Ca2LaIr(100) surface (Pnma, orthorhombic) (t_film = 7.5 Å) was studied in r2SCAN meta-GGA, where its surface energy equals 0.70 J m⁻².
MgLaIrGe2(100) surface (I-4m2, tetragonal) (t_film = 10.4 Å) was studied in rev-vdW-DF2 (remark: doubtful: it includes the strain energy of another functional's geometry), where its surface energy equals 1.36 J m⁻².
Within HSEsol, Zr3CoAl3Sn2(10-10) surface (P-62m, hexagonal) (t_film = 18.1 Å) (remark: doubtful: it includes the strain energy of another functional's geometry) is found to have a surface energy of 1.37 J m⁻².
Within r²SCAN+SOC, the (100) surface of SrAuZn3 (I4mm) (6.4 Å film) is found to have a surface energy of 0.88 J m⁻².
Within DFT (PBEsol), the (010) surface of FeIr5 (Cm) (6.8 Å film) is found to have a surface energy of 3.27 J m⁻².
Within HSEsol, Hf2B3(100) surface (Cmcm, orthorhombic) (t_film = 6.9 Å) (remark: doubtful: it includes the strain energy of another functional's geometry) is found to have a surface energy of 3.95 J m⁻².
YTi2Co3(110) surface (P4/mmm, tetragonal) (t_film = 6.3 Å) was studied in r²SCAN+rVV10, where its surface energy equals 1.98 J m⁻².
Within r2SCAN meta-GGA, SrBi2O6(11-20) surface (P-31m, trigonal) (t_film = 8.4 Å) is found to have a surface energy of 1.08 J m⁻².